Calculated properties

At the rev-vdW-DF2 level, a bilayer of α-In2Se3-type In2S3 (fourfold side down) on α-In2Se3-type In2S3 (fourfold side up) midway between AcBbA BaAcB and AcBbA CbBaC stacking (sites lettered from the bottom, anions in capitals) (remark: not checked against measurements; a layer's own planes slip at some shifts, so it may keep its form only by symmetry; sensitive to the choice of valence shells) shows an energy relative to AcBbA BaAcB stacking of 18.44 meV per unit cell and a vertical separation between the closest atomic planes of neighboring layers of 3.121 Å.

At the r2SCAN+rVV10 level, a bilayer of α-In2Se3-type Ga2Se3 (fourfold side down) on α-In2Se3-type Ga2Se3 (fourfold side up) with its upper layer shifted 1/6 of the cell's long diagonal from AcBbA AcCbA stacking (sites lettered from the bottom, anions in capitals, AcBbA BaAcB is at 1/3) (remark: not checked against measurements) shows an energy relative to AcBbA BaAcB stacking of 38.61 meV per unit cell and a vertical separation between the closest atomic planes of neighboring layers of 3.571 Å.

According to LDA, a bilayer of α-In2Se3 (fourfold side down) on α-In2Se3 (fourfold side up) midway between AcBbA BaAcB and AcBbA CbBaC stacking (sites lettered from the bottom, anions in capitals) (remark: not checked against measurements) has an energy relative to AcBbA BaAcB stacking of 17.17 meV per unit cell and a vertical separation between the closest atomic planes of neighboring layers of 3.049 Å.